Computed values

baddeleyite-type HfO2, zirconium–vacancy defect pair (Zr_Hf–V_O), charge -1, spin 1/2, on the O site with 4 Hf at a mean 2.20 Å, about C1 symmetry, nucleus: Hf with 6 O at 2.02 to 2.28 Å, 3.28 Å from the atom with the most spin by r2SCAN on HSE06 geometries (remark: hardly checked against measurements for such a metal; the orbital term is left out, and may be large; the isotropic part lacks core polarization) → Hf-177 isotropic HFCC -9.01 MHz, axial part (A∥ − A_iso)/2 of the ¹⁷⁷Hf hyperfine tensor -2.48 MHz